S_Cu substitutional defect at the (112) symmetric [1-10]-tilt grain boundary in θ-CuAl₂, Cu substitutional site, 1.7 Å off the boundary plane, 1 solute/0.83 nm² by DFT (r2SCAN) (remark: not checked against measurements; the solute relaxes over 1 Å off that site) => energy change on moving the solute from a substitutional site in bulk CuAl₂ to the segregation site -0.55 eV